DFT results

At the TASK level, carbon at an interstitial site near the interface of nitrided SiO2 with the polar basal faces of 4H-SiC (1.8 Å into the amorphous SiO2 from interface 1, the Si face, (0001), of 4H-SiC against nitrided SiO2, bonded to 1 C + 1 H at charge +2, bonded to 1 C + 2 Si at charge -2) (remark: one site in one model; shallow levels aren't counted; its rebonding leaves an atom further out short of a bond; the defect moves or rebonds away from this site) shows a stable charge with the Fermi level at the VBM of 4H-SiC of 2 e and a stable charge with the Fermi level at the CBM of 4H-SiC of 0.00 e.